Calculated properties

r²SCAN run on CsKIn2Cl6 (R3) (remark: doubtful: the cell and its end members may not have kept one structure) finished: alloy formation enthalpy from the R3 parent compounds KInCl3 and CsInCl3 = 5.609 meV per atom